Calculated properties

According to r2SCAN+rVV10, the reaction O-SiMe3* + AlMe3 → O-AlMe2* + SiMe4 (inhibitor's displacement; following O-H* + SiMe3(NMe2) → O-SiMe3* + HNMe2; the grafted Si is bonded to one O of the surface) on alpha-cristobalite SiO2 (101) surface, single silanol coverage 4.9 /nm² (1.63 nm² cell) has a Bader charge of the reacting O atom at the transition state of -1.71 e, a Bader charge of the reacting Si atom at the transition state of 2.85 e, a Bader charge of the reacting Al atom at the transition state of 2.43 e and a Bader charge of the reacting C atom at the transition state of -0.75 e.
According to r2SCAN+rVV10, the reaction O-H* + Ru(tmm)(CO)3 → O-Ru(CO)3(tmm·H)* (Ru(tmm)(CO)3 = tricarbonyl(trimethylenemethane)ruthenium) at a full inhibitor layer of bis(dimethylamino)dimethylsilane (bound by SiMe2(NMe2)2 + H* → SiC4H12N* + C2H7N; 1.7 per nm²), less one molecule per cell, on OH-terminated amorphous HfO2 (6.7 OH nm⁻²) (1.19 nm² cell) (remark: one patch of a glass that a learned potential made) has a Bader charge of the reacting O atom at the transition state of -1.29 e, a Bader charge of the reacting H atom at the transition state of 0.23 e, a Bader charge of the reacting Ru atom at the transition state of 0.97 e and a Bader charge of the reacting C atom at the transition state of -0.20 e.
At the r2SCAN+rVV10 level, the reaction O-H* + WF6 → O-WF5* + HF at a full inhibitor layer of bis(dimethylamino)dimethylsilane (bound by SiMe2(NMe2)2 + H* → SiC4H12N* + C2H7N; 1.8 per nm²) on OH-terminated amorphous Al2O3 (7.2 OH nm⁻²) (1.11 nm² cell) (remark: one patch of a glass that a learned potential made; the slab has a lower form) shows a Bader charge of the reacting O atom at the transition state of -1.25 e, a Bader charge of the reacting H atom at the transition state of 0.68 e, a Bader charge of the reacting W atom at the transition state of 3.39 e and a Bader charge of the reacting F atom at the transition state of -0.70 e.